{"formula": "NH2/OH/NH-terminated amorphous Si2N2O (1.7, 3.4 and 3.4 groups/nm², respectively)", "case": "RuO4 adsorbed, 1.18 nm² cell", "xc": "r2SCAN+rVV10", "remark": "an electron probably moves on adsorption; one patch of a glass that a learned potential made; the slab has a lower form", "change in the cell's dipole moment on adsorption (positive if its positive end points outward) [e Å]": -0.13, "zero-point correction to the adsorption energy, ΔE_ZPE [eV]": 0.01, "entropy change upon adsorption within the harmonic approximation, T = 250 °C, p = 1 bar [J/(mol K)]": -139}
{"formula": "amorphous Al2O3 with 7.2 OH/nm²", "case": "tricarbonyl(2,3-dimethylbutadiene)ruthenium adsorbed, 1.11 nm² cell", "xc": "r2SCAN+rVV10", "remark": "one patch of a glass that a learned potential made; the slab has a lower form", "change in the cell's dipole moment on adsorption (positive if its positive end points outward) [e Å]": 0.12, "zero-point correction to the adsorption energy, ΔE_ZPE [eV]": 0.03, "entropy change upon adsorption within the harmonic approximation, T = 250 °C, p = 1 bar [J/(mol K)]": -196}
{"formula": "bare RuO2(110) slab", "case": "aniline adsorbed, 1.18 nm² cell", "xc": "r2SCAN+rVV10", "remark": "r2SCAN+rVV10's magnetism here may be an artefact", "change in the cell's dipole moment on adsorption (positive if its positive end points outward) [e Å]": 0.65, "work function change upon adsorption [eV]": -0.99, "zero-point correction to the adsorption energy, ΔE_ZPE [eV]": 0.09, "entropy change upon adsorption within the harmonic approximation, T = 250 °C, p = 1 bar [J/(mol K)]": -201}
{"formula": "Mo(110) surface covered by half a monolayer of oxygen on triply coordinated sites in a (2×1) pattern", "case": "tricarbonyl(2,3-dimethylbutadiene)ruthenium adsorbed, 1.12 nm² cell", "xc": "r2SCAN+rVV10", "remark": "includes a rearrangement of the surface", "change in the cell's dipole moment on adsorption (positive if its positive end points outward) [e Å]": 0.50, "work function change upon adsorption [eV]": -0.81, "zero-point correction to the adsorption energy, ΔE_ZPE [eV]": -0.01, "entropy change upon adsorption within the harmonic approximation, T = 250 °C, p = 1 bar [J/(mol K)]": -254}
{"formula": "amorphous SiO2 with 4.1 OH per nm²", "case": "bis(cyclopentadienyl)dihydridomolybdenum adsorbed, 1.45 nm² cell", "xc": "r2SCAN+rVV10", "remark": "one patch of a glass that a learned potential made; the slab has a lower form", "change in the cell's dipole moment on adsorption (positive if its positive end points outward) [e Å]": 0.37, "zero-point correction to the adsorption energy, ΔE_ZPE [eV]": 0.05, "entropy change upon adsorption within the harmonic approximation, T = 250 °C, p = 1 bar [J/(mol K)]": -179}
{"formula": "amorphous HfO2 with 6.7 OH per nm²", "case": "H2O adsorbed on a full inhibitor layer of chlorotrimethylsilane (bound by SiMe3Cl + H* → SiC3H9* + HCl; 2.5 per nm²), 1.19 nm² cell", "xc": "r2SCAN+rVV10", "remark": "one patch of a glass that a learned potential made", "change in the cell's dipole moment on adsorption (positive if its positive end points outward) [e Å]": -0.01, "zero-point correction to the adsorption energy, ΔE_ZPE [eV]": 0.11, "entropy change upon adsorption within the harmonic approximation, T = 250 °C, p = 1 bar [J/(mol K)]": -153}
{"formula": "bare C54-TiSi2(001)", "case": "MoO2Cl2 adsorbed, 1.57 nm² cell", "xc": "r2SCAN+rVV10", "remark": "the slab has a lower form", "change in the cell's dipole moment on adsorption (positive if its positive end points outward) [e Å]": -0.52, "work function change upon adsorption [eV]": 0.57, "zero-point correction to the adsorption energy, ΔE_ZPE [eV]": 0.02, "entropy change upon adsorption within the harmonic approximation, T = 250 °C, p = 1 bar [J/(mol K)]": -211}
{"formula": "Cu2O(100) with 5.6 bridging OH per nm² (a model of copper's native oxide)", "case": "WF6 adsorbed, 1.43 nm² cell", "xc": "r2SCAN+rVV10", "change in the cell's dipole moment on adsorption (positive if its positive end points outward) [e Å]": -0.57, "zero-point correction to the adsorption energy, ΔE_ZPE [eV]": 0.05, "entropy change upon adsorption within the harmonic approximation, T = 250 °C, p = 1 bar [J/(mol K)]": -173}
{"formula": "clean tungsten (110) surface", "case": "bis(cyclopentadienyl)dimethylhafnium adsorbed, 1.13 nm² cell", "xc": "r2SCAN+rVV10", "remark": "the adsorbed molecule has a nearly broken bond", "change in the cell's dipole moment on adsorption (positive if its positive end points outward) [e Å]": 1.03, "work function change upon adsorption [eV]": -1.66, "zero-point correction to the adsorption energy, ΔE_ZPE [eV]": -0.13, "entropy change upon adsorption within the harmonic approximation, T = 250 °C, p = 1 bar [J/(mol K)]": -255}
{"formula": "bare Cu(111)", "case": "Si2Cl6 adsorbed, 0.88 nm² cell", "xc": "r2SCAN+rVV10", "remark": "a lower, reacted state exists", "change in the cell's dipole moment on adsorption (positive if its positive end points outward) [e Å]": 0.26, "work function change upon adsorption [eV]": -0.52, "zero-point correction to the adsorption energy, ΔE_ZPE [eV]": 0.00, "entropy change upon adsorption within the harmonic approximation, T = 250 °C, p = 1 bar [J/(mol K)]": -173}
{"formula": "AlN(0001) with every outermost Al atom capped, 75% by NH2 and 25% by NH3", "case": "pyridine adsorbed, 1.00 nm² cell", "xc": "r2SCAN+rVV10", "remark": "the polar slab has an unscreened field", "change in the cell's dipole moment on adsorption (positive if its positive end points outward) [e Å]": -0.06, "zero-point correction to the adsorption energy, ΔE_ZPE [eV]": 0.02, "entropy change upon adsorption within the harmonic approximation, T = 250 °C, p = 1 bar [J/(mol K)]": -146}
{"formula": "bare WC(0001), ending in W", "case": "HfCl4 adsorbed, 0.88 nm² cell", "xc": "r2SCAN+rVV10", "remark": "a lower, reacted state exists; the adsorbed molecule has a nearly broken bond", "change in the cell's dipole moment on adsorption (positive if its positive end points outward) [e Å]": 0.18, "work function change upon adsorption [eV]": -0.40, "zero-point correction to the adsorption energy, ΔE_ZPE [eV]": 0.02, "entropy change upon adsorption within the harmonic approximation, T = 250 °C, p = 1 bar [J/(mol K)]": -182}
{"formula": "Co(0001) slab carrying a complete H adlayer in the fcc hollows", "case": "HfCl4 adsorbed, 0.84 nm² cell", "xc": "r2SCAN+rVV10", "change in the cell's dipole moment on adsorption (positive if its positive end points outward) [e Å]": -0.01, "work function change upon adsorption [eV]": 0.01, "zero-point correction to the adsorption energy, ΔE_ZPE [eV]": 0.01, "entropy change upon adsorption within the harmonic approximation, T = 250 °C, p = 1 bar [J/(mol K)]": -157}
{"formula": "β-Si3N4(0001) with Si-H and NH surface densities of 6.0 and 6.0 nm⁻²", "case": "RuO4 adsorbed, 1.50 nm² cell", "xc": "r2SCAN+rVV10", "remark": "an electron probably moves on adsorption", "change in the cell's dipole moment on adsorption (positive if its positive end points outward) [e Å]": -0.31, "zero-point correction to the adsorption energy, ΔE_ZPE [eV]": 0.00, "entropy change upon adsorption within the harmonic approximation, T = 250 °C, p = 1 bar [J/(mol K)]": -136}
{"formula": "amorphous WO3 with 4.1 OH per nm² (a model of tungsten's native oxide)", "case": "acetic acid adsorbed, 1.46 nm² cell", "xc": "r2SCAN+rVV10", "remark": "one patch of a glass that a learned potential made", "change in the cell's dipole moment on adsorption (positive if its positive end points outward) [e Å]": 0.27, "zero-point correction to the adsorption energy, ΔE_ZPE [eV]": 0.05, "entropy change upon adsorption within the harmonic approximation, T = 250 °C, p = 1 bar [J/(mol K)]": -181}
{"formula": "hydroxylated m-ZrO2(-111) slab carrying 4.5 bridging OH per nm²", "case": "H2 adsorbed on a full inhibitor layer of (dimethylamino)trimethylsilane (bound by SiMe3(NMe2) + H* → SiC3H9* + C2H7N; 3.0 per nm²), 1.33 nm² cell", "xc": "r2SCAN+rVV10", "change in the cell's dipole moment on adsorption (positive if its positive end points outward) [e Å]": 0.02, "zero-point correction to the adsorption energy, ΔE_ZPE [eV]": 0.02, "entropy change upon adsorption within the harmonic approximation, T = 250 °C, p = 1 bar [J/(mol K)]": -36}
{"formula": "bare TiN(100) slab", "case": "methoxo(methyl)bis(methylcyclopentadienyl)hafnium adsorbed, 1.16 nm² cell", "xc": "r2SCAN+rVV10", "change in the cell's dipole moment on adsorption (positive if its positive end points outward) [e Å]": 0.57, "work function change upon adsorption [eV]": -0.91, "zero-point correction to the adsorption energy, ΔE_ZPE [eV]": 0.04, "entropy change upon adsorption within the harmonic approximation, T = 250 °C, p = 1 bar [J/(mol K)]": -241}
{"formula": "native oxide of Co metal (wurtzite CoO(0001) model, 5.7 bridging OH groups per nm²)", "case": "tetraisopropoxohafnium adsorbed, 1.40 nm² cell", "xc": "r2SCAN+rVV10", "remark": "includes a rearrangement of the surface", "change in the cell's dipole moment on adsorption (positive if its positive end points outward) [e Å]": -0.06, "zero-point correction to the adsorption energy, ΔE_ZPE [eV]": 0.04, "entropy change upon adsorption within the harmonic approximation, T = 250 °C, p = 1 bar [J/(mol K)]": -277}
{"formula": "Cl-terminated Si(100)-(2×1), one Cl per surface dimer atom", "case": "PH3 adsorbed, 1.18 nm² cell", "xc": "r2SCAN+rVV10", "change in the cell's dipole moment on adsorption (positive if its positive end points outward) [e Å]": -0.01, "zero-point correction to the adsorption energy, ΔE_ZPE [eV]": 0.02, "entropy change upon adsorption within the harmonic approximation, T = 250 °C, p = 1 bar [J/(mol K)]": -94}
{"formula": "hydroxylated rutile SnO2(110), with 4.7 terminal OH and 4.7 bridging OH per nm²", "case": "butanethiol adsorbed, 1.29 nm² cell", "xc": "r2SCAN+rVV10", "remark": "sensitive to the slab's thickness", "change in the cell's dipole moment on adsorption (positive if its positive end points outward) [e Å]": 0.07, "zero-point correction to the adsorption energy, ΔE_ZPE [eV]": 0.03, "entropy change upon adsorption within the harmonic approximation, T = 250 °C, p = 1 bar [J/(mol K)]": -172}
{"formula": "bare Pt(111)", "case": "tetrakis(dimethylamido)hafnium adsorbed, 1.07 nm² cell", "xc": "r2SCAN+rVV10", "remark": "its electronic state is in doubt", "change in the cell's dipole moment on adsorption (positive if its positive end points outward) [e Å]": 1.05, "work function change upon adsorption [eV]": -1.79, "zero-point correction to the adsorption energy, ΔE_ZPE [eV]": 0.12, "entropy change upon adsorption within the harmonic approximation, T = 250 °C, p = 1 bar [J/(mol K)]": -304}
{"formula": "amorphous Ta2O5 with 4.7 OH per nm²", "case": "(ethylcyclopentadienyl)(pyrrolyl)ruthenium adsorbed, 1.27 nm² cell", "xc": "r2SCAN+rVV10", "remark": "one patch of a glass that a learned potential made; the slab has a lower form", "change in the cell's dipole moment on adsorption (positive if its positive end points outward) [e Å]": 0.21, "zero-point correction to the adsorption energy, ΔE_ZPE [eV]": 0.05, "entropy change upon adsorption within the harmonic approximation, T = 250 °C, p = 1 bar [J/(mol K)]": -207}